Simulation summary

| crystal | space group | case | method | remark | result |
|---|---|---|---|---|---|
| Ru$_3$CoAl$_4$ | No. 139 | - | HSEsol | - | mean density of states in a window of roughly ±0.2 eV centred on E$_F$ 0.384 states/eV per atom |
| TiCo$_2$NiSi$_5$ | No. 156 | - | r2SCAN | - | mean density of states in a window of roughly ±0.2 eV centred on E$_F$ 0.383 states/eV per atom |
| IrRhSi$_2$ | No. 11 | (010) plane strained biaxially by +1%, remaining dimensions unchanged | SCAN | doubtful: the average over energy may be far from the value at the Fermi level itself, and can even change the other way | mean density of states in a window of roughly ±0.2 eV centred on E$_F$ 0.320 states/eV per atom |
| Ti$_2$FeIr$_2$CuGa$_2$ | No. 115 | -0.5% (001) biaxial strain | PBEsol | - | mean density of states in a window of roughly ±0.2 eV centred on E$_F$ 0.515 states/eV per atom; spin polarization around the Fermi energy 23.08 %; max. atomic spin moment m$_s$ 1.050 μB; strain energy 0.633 meV/atom; avg. in-plane stress (+ = tension) -1.080 GPa |
| Mg$_3$Lu$_4$Al | No. 123 | (001) plane strained biaxially by +2.4%, remaining dimensions unchanged | EV93 | - | mean density of states in a window of roughly ±0.2 eV centred on E$_F$ 0.761 states/eV per atom |
| VRe | No. 11 | strained +4.5% in shear between [010] and [100] | HSE06 | - | mean density of states in a window of roughly ±0.2 eV centred on E$_F$ 0.404 states/eV per atom; average v$_F$ 6.390 10⁵ m/s |
| Zr$_4$MoN$_5$ | No. 166 | - | rMS-RPBEl | - | mean density of states in a window of roughly ±0.2 eV centred on E$_F$ 0.451 states/eV per atom |
| La$_4$Pt$_3$Au | No. 25 | - | r2SCAN | - | mean density of states in a window of roughly ±0.2 eV centred on E$_F$ 0.754 states/eV per atom |
| Mn$_6$Bi$_2$P | No. 189 | FM ordering | PBEsol | - | mean density of states in a window of roughly ±0.2 eV centred on E$_F$ 0.642 states/eV per atom; spin polarization around the Fermi energy -41.45 %; max. atomic spin moment m$_s$ 2.874 μB |
| UAuSb$_2$ | No. 129 | - | PBEsol+SOC | not the ground state; doubtful | mean density of states in a window of roughly ±0.2 eV centred on E$_F$ 1.592 states/eV per atom; max. atomic spin moment m$_s$ 1.617 μB; largest orbital moment magnitude on any atom 2.358 μB |
| LiIrPb$_2$O$_6$ | No. 146 | - | AM05 | - | mean density of states in a window of roughly ±0.2 eV centred on E$_F$ 0.415 states/eV per atom |
| W$_2$CoNiSi$_2$ | No. 166 | - | r2SCAN | - | mean density of states in a window of roughly ±0.2 eV centred on E$_F$ 0.686 states/eV per atom |
| Y$_2$Ni$_2$In | No. 71 | - | r2SCAN | - | mean density of states in a window of roughly ±0.2 eV centred on E$_F$ 0.679 states/eV per atom |
| Y3Si | R-3m | - | SG4 | - | mean density of states in a window of roughly ±0.2 eV centred on E$_F$ 1.490 states/eV per atom; average v$_F$ 2.443 10⁵ m/s |
| In5AsSb4 | R-3m | at 6 GPa | r2SCAN | - | mean density of states in a window of roughly ±0.2 eV centred on E$_F$ 0.547 states/eV per atom |
| PdAu$_2$F$_5$ | No. 12 | - | HSE06 | doubtful: the k-mesh, or the interpolation on it, may be too coarse | mean density of states in a window of roughly ±0.2 eV centred on E$_F$ 0.034 states/eV per atom |